Relaxed structures from a DFT study of a free-standing (111) film of 6 cation layers cut from polar orthorhombic (Pca21) Hf0.5Zr0.5O2; polar axis c, Hf and Zr in alternate planes, 1×2 cell, with 2 × (OH⁻ added on the positive face and H⁺ added on the negative face), doped with 2 Y for Hf and 1 O vacancy per 91 Å² cell

They can include metastable forms, forms that only their symmetry keeps from distorting, and reference structures, such as a clean host or a free molecule. Many lattices were held, and may come from another functional. Learned potentials proposed many of the starting structures, and made any amorphous part.

A film (4 H, 22 Hf, 97 O, 2 Y and 24 Zr atoms), relaxed in r2SCAN+rVV10:
149
Lattice="7.1419 0 0 7.0829 12.7104 0 0 0 33" pbc="T T F"
H 5.743 5.289 7.014
H 9.286 11.641 7.013
O 5.74 4.539 7.619
O 9.282 10.892 7.618
O 0.772 0.287 8.073
O 8.729 5.657 8.12
O 4.311 6.642 8.076
O 12.27 12.012 8.118
O 3.68 2.477 8.275
O 7.223 8.83 8.277
Zr 3.628 4.838 8.753
Zr 7.17 11.193 8.751
Hf 5.263 1.231 9.036
Zr 1.856 1.669 9.027
O 6.89 2.537 9.025
Hf 8.806 7.585 9.038
Zr 5.399 8.023 9.029
O 10.432 8.892 9.029
Hf 7.2 4.588 9.147
Hf 10.741 10.943 9.146
O 3.386 0.244 9.668
O 6.928 6.599 9.67
O 9.102 3.685 9.809
O 12.644 10.039 9.809
O 5.062 4.631 10.118
O 8.603 10.986 10.116
O 9.925 6.338 10.284
O 13.467 12.694 10.28
O 4.651 2.005 10.93
O 8.192 8.359 10.933
O 1.606 1.37 11.053
O 5.149 7.723 11.054
O 7.26 4.567 11.328
O 10.802 10.921 11.327
Zr 3.5 0.397 11.812
Zr 7.044 6.751 11.817
Zr 5.362 3.642 11.916
Zr 8.904 9.995 11.914
Hf 8.834 3.311 11.971
Hf 12.376 9.664 11.971
Hf 7.192 0.173 12.101
Hf 10.734 6.526 12.106
O 3.346 4.444 12.226
O 6.886 10.8 12.226
O 6.981 2.236 12.604
O 10.525 8.588 12.604
O 5.475 5.715 12.798
O 9.015 12.071 12.793
O 5.188 0.155 12.899
O 8.731 6.507 12.909
O 2.881 1.98 13.153
O 6.42 8.331 13.156
O 8.19 4.018 13.904
O 11.729 10.372 13.902
O 5.176 3.382 14.023
O 8.716 9.73 14.015
O 7.268 0.234 14.333
O 3.67 6.583 14.34
Zr 7.048 2.411 14.742
Zr 10.591 8.761 14.741
Zr 12.476 12.006 14.841
Hf 5.246 5.307 14.944
Zr 8.938 5.649 14.855
Hf 8.784 11.664 14.932
Hf 3.601 2.207 15.04
Hf 7.146 8.554 15.042
O 3.377 0.102 15.07
O 6.924 6.452 15.079
O 3.39 4.249 15.574
O 6.932 10.6 15.559
O 5.455 1.381 15.711
O 9.001 7.729 15.716
O 1.615 2.152 15.827
O 5.158 8.498 15.832
O 6.448 4.004 16.123
O 9.972 10.352 16.106
O 4.631 6.014 16.881
O 12.265 11.748 16.939
O 8.158 12.383 16.862
O 8.736 5.397 16.972
O 3.675 2.252 17.286
O 7.223 8.591 17.288
Zr 3.461 4.423 17.721
Zr 6.997 10.783 17.692
Hf 5.258 0.964 17.848
Zr 1.792 1.331 17.788
Zr 5.341 7.674 17.799
Hf 8.807 7.316 17.866
O 6.939 2.11 17.977
Hf 7.151 4.212 18.006
O 10.485 8.458 17.97
Hf 10.69 10.563 17.976
O 6.942 6.262 18.524
O 10.472 12.617 18.472
O 9.001 3.407 18.691
O 12.542 9.758 18.652
O 5.178 4.139 18.802
O 8.711 10.51 18.768
O 13.516 12.374 19.032
O 10.018 6.032 19.079
O 4.71 1.631 19.794
O 8.272 7.997 19.803
O 1.583 1.077 19.912
O 5.126 7.454 19.937
O 10.732 10.573 20.24
O 7.22 4.257 20.308
Zr 3.462 0.08 20.576
Zr 7.038 6.434 20.641
Zr 8.843 9.694 20.736
Zr 5.32 3.32 20.768
Hf 5.224 9.343 20.819
O 6.911 10.504 20.84
Hf 1.658 2.973 20.898
O 3.347 4.158 20.938
Hf 7.042 12.634 20.924
Hf 3.498 6.273 20.983
O 6.91 1.956 21.439
O 5.375 5.496 21.644
O 10.453 8.36 21.551
O 8.939 11.901 21.676
O 12.136 12.267 21.726
O 8.709 6.08 21.775
O 3.094 1.684 21.889
O 6.634 8.049 21.909
O 5.158 3.234 22.901
O 8.628 9.654 22.876
O 12.223 9.745 22.86
O 8.599 3.401 22.975
O 14.102 12.638 23.067
O 3.664 6.517 23.362
Zr 10.402 8.693 23.634
Y 6.932 2.031 23.715
Zr 5.116 5.114 23.748
Zr 12.352 11.656 23.719
Hf 3.322 2.234 23.791
Zr 6.928 8.529 23.832
Hf 8.598 11.624 23.756
Y 8.791 5.505 23.918
O 6.64 6.42 24.1
O 4.828 0.925 24.334
O 10.442 10.905 24.32
O 1.878 0.914 24.399
O 8.791 7.824 24.583
O 6.945 10.662 24.6
O 3.457 4.142 24.664
O 6.648 3.921 25.035
O 4.995 8.472 25.001
H 4.954 7.862 25.744
H 6.558 4 25.987

A film (4 H, 22 Hf, 97 O, 2 Y and 24 Zr atoms), relaxed in r2SCAN+rVV10:
149
Lattice="7.1419 0 0 7.0829 12.7104 0 0 0 33" pbc="T T F"
H 5.747 5.35 7.012
H 9.289 11.702 7.01
O 5.744 4.6 7.617
O 9.286 10.953 7.616
O 0.774 0.348 8.072
O 8.732 5.718 8.118
O 4.314 6.703 8.074
O 12.273 12.074 8.117
O 3.682 2.538 8.274
O 7.225 8.891 8.275
Zr 7.172 11.254 8.749
Zr 3.631 4.899 8.751
Hf 5.266 1.292 9.034
Zr 1.859 1.73 9.025
O 6.893 2.598 9.024
Hf 8.809 7.646 9.036
Zr 5.401 8.084 9.027
O 10.434 8.953 9.027
Hf 7.202 4.649 9.145
Hf 10.744 11.004 9.144
O 3.388 0.305 9.666
O 6.931 6.66 9.668
O 9.104 3.746 9.808
O 12.646 10.101 9.807
O 5.065 4.691 10.116
O 8.605 11.047 10.114
O 6.387 0.046 10.279
O 9.928 6.4 10.283
O 4.654 2.067 10.929
O 8.195 8.42 10.932
O 1.609 1.432 11.052
O 5.152 7.785 11.053
O 7.263 4.628 11.326
O 10.804 10.983 11.325
Zr 3.503 0.459 11.811
Zr 7.047 6.812 11.815
Zr 5.363 3.703 11.915
Zr 8.906 10.057 11.913
Hf 8.837 3.372 11.97
Hf 12.379 9.726 11.97
Hf 7.194 0.236 12.1
Hf 10.737 6.588 12.104
O 3.348 4.505 12.224
O 6.888 10.862 12.224
O 6.984 2.298 12.604
O 10.528 8.65 12.603
O 5.478 5.777 12.797
O 9.017 12.134 12.792
O 5.191 0.216 12.899
O 8.734 6.569 12.908
O 2.885 2.042 13.152
O 6.424 8.393 13.154
O 8.194 4.08 13.904
O 11.732 10.434 13.901
O 5.179 3.444 14.023
O 8.719 9.793 14.014
O 7.27 0.297 14.333
O 10.815 6.646 14.339
Zr 7.05 2.474 14.743
Zr 10.593 8.824 14.74
Zr 12.478 12.069 14.841
Hf 5.249 5.369 14.944
Zr 8.941 5.711 14.854
Hf 8.787 11.727 14.932
Hf 3.603 2.269 15.04
Hf 7.149 8.617 15.041
O 3.38 0.164 15.07
O 6.927 6.514 15.078
O 3.393 4.311 15.574
O 6.934 10.663 15.56
O 5.457 1.444 15.712
O 9.004 7.791 15.713
O 1.618 2.214 15.829
O 5.161 8.56 15.83
O 6.451 4.066 16.124
O 9.977 10.415 16.105
O 4.635 6.075 16.88
O 12.268 11.813 16.94
O 8.162 12.446 16.863
O 8.74 5.459 16.971
O 3.678 2.314 17.288
O 7.227 8.655 17.286
Zr 3.464 4.484 17.721
Zr 7.001 10.847 17.692
Zr 1.794 1.395 17.791
Zr 5.345 7.737 17.796
Hf 5.261 1.028 17.85
Hf 8.811 7.378 17.863
O 6.943 2.173 17.98
Hf 7.154 4.275 18.008
O 10.489 8.521 17.967
Hf 10.694 10.626 17.976
O 6.946 6.326 18.524
O 10.476 12.68 18.475
O 12.546 9.821 18.65
O 9.004 3.471 18.693
O 5.181 4.201 18.804
O 8.716 10.573 18.766
O 13.52 12.439 19.034
O 10.023 6.093 19.077
O 4.712 1.694 19.799
O 8.281 8.059 19.799
O 1.589 1.14 19.918
O 5.129 7.518 19.933
O 10.737 10.637 20.24
O 7.223 4.321 20.312
Zr 3.467 0.142 20.579
Zr 7.042 6.501 20.641
Zr 8.847 9.756 20.734
Zr 5.325 3.385 20.772
Hf 12.374 9.404 20.817
O 6.917 10.569 20.835
Hf 8.802 3.039 20.905
O 3.351 4.221 20.945
Hf 14.191 12.697 20.925
Hf 10.642 6.338 20.979
O 6.912 2.015 21.441
O 5.376 5.565 21.644
O 10.461 8.426 21.552
O 8.945 11.961 21.678
O 12.14 12.328 21.732
O 8.716 6.146 21.774
O 3.095 1.747 21.9
O 6.645 8.114 21.902
O 5.18 3.309 22.907
O 8.623 9.709 22.87
O 12.243 9.799 22.86
O 8.584 3.475 22.975
O 14.11 12.694 23.069
O 10.809 6.591 23.367
Zr 10.407 8.751 23.633
Y 6.935 2.094 23.719
Zr 5.126 5.189 23.747
Zr 12.365 11.707 23.717
Zr 3.329 2.292 23.815
Hf 6.933 8.6 23.819
Hf 8.602 11.674 23.753
Y 8.79 5.579 23.917
O 6.644 6.505 24.091
O 10.449 10.958 24.31
O 1.874 0.962 24.414
O 4.852 0.976 24.351
O 8.783 7.901 24.576
O 6.955 10.699 24.592
O 3.464 4.224 24.667
O 6.66 4 25.037
O 5.036 8.539 24.985
H 5.01 7.923 25.722
H 6.57 4.08 25.99

A film (4 H, 22 Hf, 97 O, 2 Y and 24 Zr atoms), relaxed in r2SCAN+rVV10:
149
Lattice="7.1419 0 0 7.0829 12.7104 0 0 0 32.9" pbc="T T F"
H 5.71 5.306 6.978
H 9.252 11.659 6.976
O 5.707 4.556 7.582
O 9.248 10.91 7.582
O 0.736 0.304 8.038
O 4.277 6.66 8.04
O 8.694 5.675 8.083
O 12.235 12.031 8.083
O 3.644 2.494 8.24
O 7.187 8.848 8.241
Zr 3.592 4.856 8.717
Zr 7.134 11.211 8.716
Hf 5.229 1.249 9
Zr 1.821 1.687 8.993
O 6.856 2.555 8.991
Hf 8.771 7.603 9.002
Zr 5.364 8.041 8.994
O 10.397 8.91 8.993
Hf 7.164 4.606 9.112
Hf 10.706 10.961 9.111
O 3.351 0.262 9.634
O 6.894 6.617 9.635
O 9.067 3.703 9.774
O 12.609 10.058 9.773
O 5.028 4.648 10.08
O 8.569 11.004 10.08
O 6.349 0.002 10.246
O 9.89 6.357 10.248
O 4.617 2.023 10.895
O 8.159 8.377 10.897
O 1.571 1.389 11.019
O 5.115 7.743 11.02
O 7.225 4.585 11.293
O 10.767 10.94 11.292
Zr 3.466 0.416 11.779
Zr 7.01 6.77 11.782
Hf 8.798 3.33 11.938
Zr 5.326 3.661 11.879
Hf 12.342 9.684 11.937
Zr 8.868 10.015 11.878
Hf 7.155 0.192 12.068
Hf 10.698 6.546 12.071
O 3.311 4.463 12.19
O 6.852 10.819 12.189
O 6.947 2.254 12.571
O 10.491 8.608 12.57
O 5.44 5.736 12.761
O 8.98 12.091 12.759
O 5.153 0.175 12.869
O 8.696 6.526 12.875
O 2.847 1.999 13.118
O 6.39 8.352 13.121
O 8.152 4.039 13.872
O 11.696 10.393 13.869
O 5.142 3.399 13.985
O 8.683 9.75 13.981
O 7.232 0.251 14.303
O 10.777 6.604 14.306
Zr 7.01 2.429 14.708
Zr 10.555 8.782 14.706
Zr 8.902 5.668 14.826
Zr 12.44 12.026 14.816
Hf 5.211 5.325 14.903
Hf 8.75 11.682 14.897
O 3.342 0.122 15.038
Hf 3.568 2.226 15.005
O 6.887 6.472 15.045
Hf 7.114 8.576 15.008
O 3.354 4.267 15.535
O 6.901 10.618 15.534
O 5.419 1.402 15.681
O 8.967 7.749 15.683
O 1.581 2.167 15.79
O 5.127 8.521 15.79
O 6.403 4.02 16.092
O 9.945 10.376 16.072
O 4.603 6.028 16.838
O 8.134 12.396 16.833
O 8.696 5.416 16.939
O 12.237 11.776 16.914
O 3.636 2.27 17.254
O 7.193 8.612 17.263
Zr 1.76 1.345 17.742
Zr 3.433 4.442 17.683
Zr 5.306 7.694 17.747
Zr 6.972 10.804 17.671
Hf 5.225 0.991 17.832
Hf 8.775 7.332 17.839
O 6.912 2.124 17.94
O 10.453 8.48 17.926
Hf 10.654 10.585 17.947
Hf 7.087 4.229 17.979
O 6.909 6.286 18.49
O 10.446 12.638 18.45
O 12.511 9.784 18.616
O 8.955 3.429 18.66
O 8.685 10.521 18.747
O 5.128 4.16 18.78
O 10.004 6.045 19.025
O 13.482 12.396 19.016
O 4.672 1.673 19.774
O 8.287 7.987 19.808
O 1.552 1.075 19.876
O 5.091 7.485 19.863
O 10.715 10.593 20.221
O 7.138 4.263 20.277
Zr 3.449 0.109 20.552
Zr 6.947 6.45 20.599
Zr 8.839 9.7 20.739
Hf 8.748 2.982 20.785
Zr 5.252 3.359 20.82
Hf 12.355 9.36 20.764
O 6.905 10.518 20.814
O 3.298 4.179 20.906
Hf 10.584 6.303 20.932
Hf 14.174 12.647 20.905
O 6.872 1.966 21.408
O 10.509 8.369 21.55
O 5.292 5.605 21.639
O 8.638 5.978 21.677
O 8.937 11.9 21.665
O 12.13 12.324 21.704
O 3.063 1.731 21.852
O 6.573 8.059 21.876
O 8.515 3.445 22.837
O 12.233 9.816 22.817
O 8.619 9.603 22.853
O 5.151 3.326 22.959
O 14.118 12.658 23.049
O 10.418 6.521 23.364
Zr 10.573 8.716 23.643
Y 6.878 2.071 23.681
Zr 8.783 5.282 23.654
Hf 8.595 11.594 23.731
Zr 12.354 11.717 23.69
Zr 3.332 2.257 23.777
Hf 6.864 8.59 23.798
Y 5.148 5.412 23.921
O 7.208 6.505 24.035
O 4.87 0.974 24.346
O 10.472 10.938 24.292
O 1.896 0.899 24.351
O 3.192 4.161 24.634
O 5.072 7.99 24.619
O 6.889 10.669 24.564
O 6.965 4.018 24.981
O 8.83 8.454 24.987
H 8.86 7.988 25.827
H 7.135 4.09 25.924

A film (4 H, 22 Hf, 97 O, 2 Y and 24 Zr atoms), relaxed in r2SCAN+rVV10:
149
Lattice="7.1419 0 0 7.0829 12.7104 0 0 0 33" pbc="T T F"
H 5.741 5.383 7.021
H 9.282 11.737 7.022
O 5.737 4.633 7.626
O 9.278 10.989 7.628
O 0.765 0.382 8.086
O 8.725 5.752 8.128
O 4.308 6.737 8.085
O 12.266 12.107 8.128
O 3.677 2.572 8.286
O 7.218 8.928 8.286
Zr 3.624 4.932 8.76
Zr 7.165 11.287 8.762
Hf 5.261 1.325 9.046
Zr 1.853 1.764 9.038
O 6.886 2.633 9.037
Hf 8.803 7.681 9.046
Zr 5.394 8.119 9.038
O 10.428 8.988 9.036
Hf 7.196 4.684 9.155
Hf 10.737 11.039 9.156
O 3.382 0.339 9.679
O 6.924 6.695 9.678
O 9.098 3.78 9.818
O 12.639 10.135 9.82
O 5.058 4.726 10.124
O 8.599 11.081 10.126
O 6.377 0.079 10.294
O 9.921 6.434 10.292
O 4.646 2.1 10.941
O 8.19 8.455 10.941
O 1.602 1.465 11.063
O 5.145 7.821 11.064
O 7.256 4.663 11.335
O 10.798 11.018 11.337
Zr 3.498 0.493 11.824
Zr 7.04 6.849 11.824
Zr 5.357 3.738 11.921
Zr 8.9 10.092 11.924
Hf 8.829 3.407 11.981
Hf 12.371 9.761 11.984
Hf 7.186 0.268 12.114
Hf 10.728 6.625 12.114
O 3.34 4.541 12.235
O 6.882 10.896 12.237
O 6.978 2.331 12.612
O 10.521 8.686 12.616
O 5.47 5.813 12.802
O 9.012 12.167 12.805
O 5.183 0.251 12.917
O 8.726 6.605 12.915
O 2.874 2.075 13.162
O 6.421 8.43 13.163
O 8.177 4.116 13.914
O 11.722 10.471 13.916
O 5.172 3.472 14.026
O 8.715 9.829 14.029
O 7.265 0.328 14.348
O 10.808 6.685 14.347
Zr 7.04 2.505 14.749
Zr 10.584 8.861 14.757
Hf 5.242 5.403 14.941
Zr 8.931 5.748 14.862
Hf 8.782 11.757 14.946
Zr 12.474 12.099 14.865
Hf 3.601 2.299 15.046
O 3.372 0.198 15.087
O 6.916 6.551 15.084
Hf 7.146 8.654 15.05
O 3.383 4.345 15.565
O 6.93 10.697 15.575
O 5.453 1.473 15.725
O 8.996 7.825 15.727
O 1.61 2.246 15.834
O 5.159 8.604 15.834
O 6.424 4.094 16.132
O 9.966 10.454 16.135
O 4.631 6.112 16.871
O 8.157 12.472 16.881
O 8.72 5.488 16.971
O 12.264 11.842 16.965
O 3.67 2.343 17.289
O 7.223 8.697 17.301
Zr 3.459 4.524 17.701
Zr 7.004 10.871 17.718
Zr 1.791 1.419 17.781
Zr 5.338 7.777 17.789
Hf 5.252 1.062 17.87
Hf 8.805 7.412 17.886
O 6.939 2.202 17.987
Hf 7.125 4.312 18.014
O 10.485 8.558 17.968
Hf 10.678 10.655 18.018
O 3.392 0.004 18.503
O 6.938 6.369 18.52
O 8.997 3.501 18.691
O 12.549 9.86 18.696
O 5.148 4.249 18.811
O 8.703 10.614 18.829
O 10.025 6.107 19.051
O 13.51 12.465 19.06
O 4.694 1.75 19.812
O 8.312 8.094 19.834
O 1.573 1.163 19.915
O 5.108 7.551 19.894
O 7.176 4.317 20.281
O 10.739 10.675 20.296
Zr 3.477 0.181 20.606
Zr 6.978 6.557 20.635
Hf 8.781 3.061 20.802
Zr 5.288 3.45 20.812
Zr 8.874 9.774 20.843
Hf 10.659 6.373 20.948
Hf 5.247 9.415 20.858
O 6.927 10.605 20.946
Hf 14.198 12.705 20.933
O 3.32 4.238 20.984
O 6.885 2.04 21.456
O 10.526 8.406 21.548
O 5.353 5.638 21.648
O 8.671 6.053 21.666
O 8.947 12.01 21.709
O 12.174 12.421 21.749
O 3.074 1.808 21.911
O 6.597 8.131 21.9
O 5.247 3.352 22.948
O 8.403 3.49 22.872
O 12.144 9.903 22.924
O 8.814 9.755 22.979
O 7.071 0.148 23.103
O 10.514 6.521 23.255
Zr 6.847 2.143 23.588
Zr 8.873 5.329 23.592
Zr 10.644 8.621 23.678
Hf 3.376 2.308 23.814
Hf 8.651 11.746 23.79
Zr 12.385 11.807 23.752
Y 5.214 5.443 23.989
Y 6.965 8.645 24.006
O 7.288 6.298 24.197
O 4.991 1.162 24.336
O 1.823 1.158 24.392
O 10.52 11.384 24.446
O 3.241 4.195 24.591
O 6.948 10.903 24.644
O 5.018 7.839 24.71
O 6.676 3.651 25.092
O 9.093 8.387 25.122
H 7.041 3.613 25.979
H 9.267 7.952 25.96

A film (4 H, 22 Hf, 97 O, 2 Y and 24 Zr atoms), relaxed in r2SCAN+rVV10:
149
Lattice="7.1419 0 0 7.0829 12.7104 0 0 0 33" pbc="T T F"
H 5.725 5.329 6.994
H 9.264 11.684 6.997
O 5.721 4.58 7.6
O 9.261 10.935 7.603
O 0.748 0.329 8.061
O 8.709 5.7 8.102
O 4.292 6.684 8.058
O 12.25 12.052 8.102
O 3.661 2.518 8.259
O 7.202 8.874 8.26
Zr 3.608 4.88 8.732
Zr 7.15 11.233 8.736
Hf 5.245 1.27 9.02
Zr 1.837 1.71 9.011
O 6.87 2.58 9.01
Hf 8.785 7.627 9.021
Zr 5.378 8.066 9.012
O 10.411 8.934 9.01
Hf 7.18 4.631 9.129
Hf 10.722 10.985 9.13
O 3.366 0.286 9.651
O 6.907 6.642 9.653
O 9.081 3.727 9.791
O 12.623 10.081 9.793
O 5.042 4.674 10.097
O 8.582 11.027 10.101
O 6.36 0.025 10.268
O 9.905 6.382 10.266
O 4.63 2.047 10.914
O 8.172 8.402 10.917
O 1.586 1.411 11.037
O 5.127 7.768 11.039
O 7.24 4.61 11.31
O 10.782 10.964 11.31
Zr 3.482 0.439 11.798
Zr 7.021 6.796 11.8
Zr 5.34 3.685 11.894
Zr 8.883 10.039 11.9
Hf 8.814 3.353 11.954
Hf 12.354 9.708 11.958
Hf 7.171 0.213 12.088
Hf 10.71 6.573 12.088
O 3.324 4.488 12.206
O 6.866 10.842 12.211
O 6.961 2.277 12.585
O 10.503 8.634 12.59
O 5.451 5.76 12.78
O 8.997 12.113 12.78
O 5.168 0.197 12.892
O 8.708 6.553 12.89
O 2.859 2.02 13.136
O 6.399 8.377 13.142
O 8.169 4.062 13.886
O 11.707 10.417 13.89
O 5.151 3.42 13.998
O 8.696 9.775 14.007
O 7.25 0.271 14.321
O 10.786 6.632 14.322
Zr 7.025 2.451 14.717
Zr 10.567 8.806 14.731
Zr 8.911 5.697 14.837
Zr 12.458 12.047 14.838
Hf 5.219 5.353 14.919
Hf 8.766 11.702 14.921
Hf 3.589 2.247 15.021
Hf 7.12 8.601 15.032
O 3.359 0.143 15.065
O 6.896 6.499 15.059
O 3.367 4.291 15.551
O 6.91 10.644 15.554
O 5.442 1.418 15.698
O 8.975 7.779 15.709
O 1.596 2.184 15.801
O 5.131 8.553 15.823
O 6.415 4.04 16.087
O 9.963 10.401 16.106
O 8.704 5.449 16.94
O 4.599 6.073 16.854
O 8.148 12.407 16.857
O 12.26 11.797 16.951
O 3.663 2.283 17.26
O 7.195 8.649 17.278
Zr 1.785 1.36 17.746
Zr 3.442 4.484 17.689
Zr 6.979 10.816 17.698
Zr 5.313 7.728 17.793
Hf 5.243 1.013 17.851
Hf 8.774 7.364 17.868
O 6.929 2.141 17.96
Hf 7.128 4.258 17.96
O 10.45 8.514 17.982
Hf 10.673 10.61 17.983
O 6.903 6.306 18.476
O 10.467 12.659 18.487
O 8.983 3.437 18.612
O 5.154 4.18 18.746
O 12.522 9.806 18.677
O 8.694 10.553 18.796
O 9.961 6.067 19.054
O 13.524 12.423 19.054
O 4.665 1.697 19.799
O 8.181 8.057 19.807
O 1.592 1.101 19.889
O 5.094 7.494 19.904
O 7.189 4.264 20.202
O 10.754 10.669 20.275
Zr 3.472 0.122 20.596
Zr 6.958 6.469 20.594
Hf 8.809 3.015 20.746
Zr 5.306 3.405 20.738
O 3.349 4.159 20.841
Zr 8.856 9.719 20.759
Hf 12.303 9.376 20.875
O 6.86 10.544 20.945
Hf 7.095 12.661 20.918
Hf 10.624 6.299 20.976
O 6.9 2.003 21.457
O 10.427 8.353 21.456
O 5.373 5.536 21.612
O 8.929 11.86 21.606
O 8.578 5.995 21.705
O 12.273 12.494 21.744
O 2.996 1.681 21.945
O 6.477 8.066 21.963
O 8.51 3.499 22.694
O 5.121 3.231 22.887
O 8.631 9.632 22.895
O 11.973 9.976 22.956
O 10.522 6.296 23.144
O 0.126 0.148 23.232
Zr 6.935 2.357 23.564
Zr 8.789 5.263 23.696
Zr 8.682 11.47 23.735
Zr 12.443 11.927 23.676
Hf 3.52 2.107 23.809
Y 10.405 8.417 23.756
Hf 6.789 8.64 23.835
Y 5.096 5.287 23.959
O 10.424 12.531 23.974
O 8.221 7.257 24.291
O 5.305 1.304 24.498
O 7.036 4.319 24.522
O 6.815 10.662 24.547
O 3.233 4.078 24.577
O 5.28 7.573 24.561
O 1.592 1.843 24.853
O 9.697 10.125 25.163
H 1.6 2.523 25.54
H 10.029 10.438 26.006

A film (4 H, 22 Hf, 97 O, 2 Y and 24 Zr atoms), relaxed in r2SCAN+rVV10:
149
Lattice="7.1419 0 0 7.0829 12.7104 0 0 0 33" pbc="T T F"
H 9.275 11.651 7.018
H 5.72 5.28 7.051
O 9.269 10.894 7.614
O 5.715 4.527 7.653
O 0.787 0.291 8.078
O 8.7 5.637 8.135
O 4.297 6.63 8.083
O 12.243 12.044 8.121
O 3.647 2.493 8.303
O 7.208 8.814 8.271
Zr 7.161 11.208 8.748
Zr 3.606 4.831 8.769
Hf 5.239 1.244 9.05
O 6.886 2.531 9.029
Hf 8.778 7.585 9.031
Zr 5.373 8.031 9.021
O 10.41 8.891 9.014
Zr 1.835 1.675 9.062
Hf 7.175 4.58 9.181
Hf 10.721 10.949 9.15
O 3.373 0.252 9.701
O 6.9 6.594 9.687
O 12.623 10.053 9.786
O 9.081 3.694 9.865
O 8.592 10.979 10.111
O 5.035 4.589 10.152
O 9.916 6.32 10.267
O 13.476 12.696 10.26
O 8.201 8.351 10.928
O 4.67 2.006 10.953
O 5.117 7.754 11.042
O 1.598 1.393 11.1
O 10.783 10.913 11.328
O 7.215 4.55 11.37
Zr 3.497 0.402 11.843
Zr 7.016 6.771 11.826
Zr 8.887 9.997 11.926
Hf 8.807 3.326 12.012
Zr 5.313 3.655 11.968
Hf 12.357 9.667 11.976
Hf 7.174 0.141 12.088
Hf 10.684 6.557 12.077
O 6.881 10.783 12.192
O 3.332 4.455 12.286
O 6.944 2.208 12.626
O 10.493 8.592 12.614
O 5.411 5.764 12.749
O 9 12.08 12.789
O 5.189 0.108 12.895
O 8.705 6.469 12.883
O 2.983 2.044 13.156
O 6.424 8.337 13.153
O 11.718 10.358 13.896
O 8.137 3.982 13.973
O 8.68 9.735 14.04
O 7.241 0.186 14.322
O 5.329 3.515 14.255
O 10.728 6.608 14.327
Zr 7.069 2.25 14.714
Zr 10.562 8.788 14.761
Hf 5.129 5.461 14.889
Zr 8.876 5.653 14.866
Zr 12.422 11.991 14.884
O 3.361 0.126 15.042
O 6.925 6.38 15.007
Hf 8.785 11.646 14.968
Hf 3.575 2.244 15.099
Hf 7.107 8.546 15.09
O 3.322 4.354 15.595
O 6.828 10.569 15.562
O 5.42 1.375 15.678
O 1.617 2.127 15.747
O 5.118 8.271 15.749
O 8.968 7.729 15.75
O 10.083 10.391 16.083
O 8.186 12.273 16.81
O 5.251 5.46 16.926
O 8.611 5.429 17.026
O 12.282 11.858 17.017
O 3.696 2.377 17.303
O 7.22 8.684 17.307
O 6.729 2.477 17.632
Zr 6.981 10.828 17.733
Zr 3.412 4.437 17.776
Hf 5.213 1.063 17.916
Y 1.645 1.365 17.902
Y 5.239 7.636 17.924
Hf 8.737 7.42 17.958
O 10.352 8.608 18.029
Zr 10.655 10.669 18.058
Zr 7.02 4.409 18.262
O 3.449 0.008 18.634
O 8.946 3.55 18.839
O 7.021 6.403 18.791
O 12.511 9.899 18.772
O 8.666 10.63 18.883
O 10.227 6.185 18.978
O 13.744 12.678 19.013
O 5.041 4.241 19.053
O 4.739 1.741 19.885
O 8.274 8.125 19.935
O 1.635 1.234 20.14
O 5.167 7.586 20.149
O 7.147 4.341 20.379
O 10.731 10.738 20.351
Zr 3.469 0.216 20.731
Zr 5.269 3.393 20.944
Zr 7.001 6.62 20.855
Zr 8.882 9.805 20.86
Hf 0.044 0.053 21.01
Hf 8.774 3.142 21.018
Hf 3.592 6.401 21.006
Hf 12.314 9.519 20.974
O 6.874 10.655 21.003
O 3.301 4.3 21.104
O 6.926 2.05 21.636
O 10.478 8.411 21.608
O 8.948 11.926 21.722
O 5.392 5.554 21.752
O 8.761 6.236 21.802
O 12.29 12.59 21.791
O 3.04 1.872 22.119
O 6.516 8.245 22.148
O 8.168 3.841 22.927
O 11.715 10.203 22.905
O 5.176 3.295 23.04
O 8.715 9.648 22.971
O 0.118 0.112 23.3
O 3.661 6.477 23.3
Zr 12.438 11.942 23.744
Zr 7.039 2.221 23.837
Hf 5.153 5.137 23.832
Zr 8.909 5.587 23.763
Zr 10.581 8.581 23.803
Hf 8.699 11.479 23.795
Hf 3.476 2.107 24.043
O 6.872 6.22 24.035
O 10.408 12.573 24.049
Hf 7.014 8.486 24.052
O 3.302 4.259 24.544
O 6.855 10.603 24.524
O 5.31 1.235 24.594
O 8.851 7.601 24.582
O 1.614 1.907 24.786
O 5.149 8.269 24.783
O 6.29 3.833 25.188
O 9.816 10.178 25.153
H 10.277 10.462 25.944
H 6.752 4.11 25.982
